According to harmonic transition-state theory on r2SCAN+rVV10//rev-vdW-DF2, TiBr4(ads) + AlI2(ads) → AlBrI2(ads) + TiBr3(ads) on Al-terminated γ-TiAl(110) (remark: the same calculation in rev-vdW-DF2 missed its lab check on barriers; the energy of spin polarization is rev-vdW-DF2's; the slab's lower magnetic state isn't used; further bonds break past the saddle) has a log10 of the forward rate constant in s⁻¹ (200 °C, per site at unit coverages) of 9.4, a log10 of the forward rate constant in s⁻¹ (300 °C, per site at unit coverages) of 10.0, a log10 of the forward rate constant in s⁻¹ (400 °C, per site at unit coverages) of 10.4 and a log10 of the backward rate constant in s⁻¹ (300 °C, per site at unit coverages) of 12.0.
At the HSE06 + Boltzmann transport with a constant mean free path level, Zr7P4 in C2/m (r2SCAN-relaxed structure, b < c < a) (remark: not checked against measurements) shows a transverse orbital magnetoresistance Δρ/ρ (averaged over three axes, with field times mean free path at 100 T nm) of 3.7 %, a transverse orbital magnetoresistance Δρ/ρ (averaged over three axes, with field times mean free path at 1000 T nm) of 91 %, a longitudinal orbital magnetoresistance Δρ/ρ (averaged over three axes, with field times mean free path at 100 T nm) of 1.9 % and a longitudinal orbital magnetoresistance Δρ/ρ (averaged over three axes, with field times mean free path at 1000 T nm) of 31 %.
At the r2SCAN+rVV10 level, a 2-atom antimony nucleus on the surface of monolayer WS2 (energetically best mounded or standing shape) shows a shortest Sb-Sb distance within the cluster of 2.48 Å, a shortest distance to a surface S atom of 3.58 Å, a net Bader charge on the cluster of 0.04 e, a net Hirshfeld spin moment on the cluster of 0.0 μB and an adhesion energy against the free cluster frozen in this shape (positive if bound) of 0.26 eV.
According to HSE06 on r2SCAN geometries, an O atom (bonded to 2 In and 1 Zn; 2.88 Å from the defect) at interstitial H (charge -1; as H on metal; nearest metals Zn at 1.7 Å, Zn at 1.7 Å, Zn at 2.6 Å, Zn at 2.8 Å and Zn at 3.3 Å) in InGaZnO4 in the amorphous phase (remark: such values missed their lab check; a learned potential made the glass; usually not the lowest form at this charge; includes a lasting rearrangement of the glass) has a quadrupole coupling C_Q of ¹⁷O of 5.63 MHz.
According to harmonic transition-state theory on optB88-vdW//rev-vdW-DF2, the surface dissociation step AlClI* + * → AlI* + Cl* on Al/Co-terminated CoAl(110) (remark: the same calculation in rev-vdW-DF2 missed its lab check on barriers; a bond is so stretched that an adsorbate may be little more than its pieces; the barrier may be far too high, as the path may not begin at the reactant's lowest pose) has a log10 of the forward rate constant in s⁻¹ (200 °C) of 2.5, a log10 of the forward rate constant in s⁻¹ (300 °C) of 4.2 and a log10 of the forward rate constant in s⁻¹ (400 °C) of 5.5.
At the LAK level, La2Ir3Ge5 in Ibam (r2SCAN structure, axes c < a < b) shows a mean Fermi velocity of 4.05 ×10⁵ m/s.
According to HSE06-D3(BJ)//r2SCAN+rVV10, dichlorobis(cyclopentadienyl)hafnium adsorbed on AlN(0001) with 0.75 ML NH2 + 0.25 ML NH3 on the surface Al atoms (supercell area of 1.00 nm²) (remark: not checked against measurements; the polar slab has an unscreened field) has a molecular adsorption energy (negative if bound) of -0.82 eV.
At the DFT (PBEsol) level, v(Ta)-mediated Mo(Ta) diffusion in tantalum metal in Im-3m (path: the lowest for long-range travel) (remark: this method missed its lab check) shows a migration barrier at a hydrostatic volume change of -1.5% of 1.310 eV, a migration barrier at a hydrostatic volume change of +1.5% of 1.275 eV, a migration barrier at -2% biaxial strain in the (110) plane in the most favourable orientation of 1.272 eV, a migration barrier at +2% biaxial strain in the (110) plane in the most favourable orientation of 1.199 eV, a migration barrier at -1% strain under uniaxial stress along [100] in the most favourable orientation of 1.300 eV and a migration barrier at +1% strain under uniaxial stress along [100] in the most favourable orientation of 1.289 eV.
According to r2SCAN-D4//ωB97X-D3(BJ), gaseous SnF3(OH) (name: trifluoro(hydroxo)tin) (remark: not checked against measurements) has a vertical ionization energy of 12.77 eV, an adiabatic ionization energy of 11.94 eV, a vertical electron affinity of 1.12 eV, an adiabatic electron affinity of 2.19 eV and an anion vertical detachment energy of 3.61 eV.
At the ωB97M-V//ωB97X-D3(BJ) level, the removal of one hydrogen atom from an isolated CHFClI molecule to leave CFClI (remark: not checked against measurements) shows a bond dissociation energy at 0 K of 4.06 eV.
According to r2SCAN+rVV10, (La, Nb) co-doped monoclinic HfO2 (P21/c) with 6.25% La and 6.25% Nb on the cation sites (on a (001) polar-phase template at +2% epitaxial strain, in its own energetically favored orientation, one Hf28La2Nb2O64 quasirandom configuration) has an effective coordination number of O of 3.3 and a mean bond length of O of 2.127 Å.
At the r2SCAN-D4//ωB97X-D3(BJ) level, the gas-phase dissociative electron attachment e⁻ + HfOBr2 → HfBr2⁻ + O (remark: not checked against measurements) shows a thermochemical threshold energy at 0 K of 6.21 eV.
At the r2SCAN meta-GGA level, P(Se)-H(i) in 2H-tungsten diselenide (2H polytype, at the measured lattice, charge 0, C3v symmetry, local vibrational mode: the 2nd highest of 4, a bend or wag of H across its bond to P, 2-fold degenerate) shows a share of the mode's kinetic energy (on the defect's H) of 0.94 and a share of the mode's kinetic energy (on the defect's P) of 0.06.
According to r2SCAN meta-GGA, N on O's site in amorphous In-Ga-Zn oxide (In:Ga:Zn = 1:1:2) (charge 0, with N bonded to Ga at 1.91 Å, Ga at 1.94 Å, Zn at 1.96 Å) (remark: a learned potential made the glass) has a Bader charge of that N of -1.17 e.
At the HSE06 on r2SCAN geometries level, an O vacancy (charge +1; the missing O was bonded to 3 In and 2 Zn; nearest metals Zn at 1.8 Å, In at 2.2 Å, In at 2.4 Å, Zn at 2.5 Å and In at 2.7 Å) in amorphous In-Zn oxide (In:Zn = 1:2) (remark: not checked against measurements; a learned potential made the glass; it may ionize in a larger cell; this form is never the stable one in HSE06) shows a standard deviation of the whole ESR pattern from In, Ga and H hyperfine splittings of 119.6 mT, a standard deviation of the whole ESR pattern from In, Ga and H hyperfine splittings (without the nucleus that adds most) of 14.1 mT and a participation ratio of the spin (as a share of a cell of about 160 atoms) of 0.076.
According to RPBE, a Ru adatom on Cu(100) (remark: the same calculation in r2SCAN+rVV10 missed its lab check on barriers) has a hopping diffusion barrier in the easiest direction of 0.771 eV and a barrier for exchange with a surface atom of 0.603 eV.
According to ωB97X-D3(BJ), gaseous Sn(SH)3⁻ (singlet, anion of: tris(sulfanyl)tin) has a Sn-S distance (center to ligand) of 2.517 Å, a smallest S-Sn-S angle of 91 degrees and a largest S-Sn-S angle of 100 degrees.
According to harmonic transition-state theory on rev-vdW-DF2, the elementary step CH2C* + * → CH2* + C* on Pt(111) (remark: this method missed its lab check on barriers) has a log10 of the forward rate constant in s⁻¹ (200 °C) of -7.8, a log10 of the forward rate constant in s⁻¹ (300 °C) of -4.2, a log10 of the forward rate constant in s⁻¹ (400 °C) of -1.6 and a log10 of the backward rate constant in s⁻¹ (300 °C, per site at unit coverages) of 1.0.
According to r2SCAN-D4//ωB97X-D3(BJ), gaseous In(OH2) (name: aquaindium) (remark: not checked against measurements) has a vertical ionization energy of 5.19 eV, an adiabatic ionization energy of 5.15 eV, an adiabatic electron affinity (the anion is in loosely held pieces) of 0.64 eV and an anion vertical detachment energy (the anion is in loosely held pieces) of 0.77 eV.
At the r2SCAN on r2SCAN+rVV10 geometries level, a surface Si atom (bonded to Si and 3 Ti, and to O and N of the adsorbate; 0.1 Å below the adsorbate-free surface's top heavy atom) beside reacted NO (split into N (on Si and Ti) and O (on Si and Ti)) on bare C54-TiSi2(001) (coverage 0.64 per nm²) (remark: the thin slab distorts; the surface is metastable, as it has a lower form; other products may be lower) shows a Bader charge of Si (ground state) of 1.15 e and a Bader charge of Si (with the core hole, counting its charge) of 0.67 e.
At the rev-vdW-DF2 level, the splitting of Al(C2H5)3Cl* into Al(C2H5)2Cl* and C2H5* on the Al3Ta(110) surface with aluminum as the outermost layer (remark: this method puts whole depositions too far uphill) shows a reaction energy (each species adsorbed separately) of -0.63 eV.
According to r2SCAN+rVV10//rev-vdW-DF2, the reaction Ta((CH3)3CNH)(NH)* → Ta((CH3)3CN)(NH)* + H* on N-terminated ε-TaN(10-11) (remark: this method puts whole depositions too far uphill) has a reaction energy (each species adsorbed separately) of -0.90 eV.
According to r2SCAN+rVV10, the reaction O-H* + SiH3(NSi2H6) → O-SiH2(NSi2H6)* + H2 (first ligand exchange) on amorphous SiO2 with 4.1 OH/nm² (surface supercell of 1.45 nm²) (remark: one patch of a glass that a learned potential made) has a lower bound on the transition state's imaginary frequency of 806 cm-1.
At the G₀W₀@r2SCAN + r2SCAN relaxation energies level, Bi(La) in hexagonal lanthana (remark: spin-orbit coupling matters here, and is left out; r2SCAN misplaces the host's 4f levels; the host's gap may be too narrow; not converged with the cell's size; not checked against measurements) shows a transition level above valence band (0/-2) of 4.24 eV.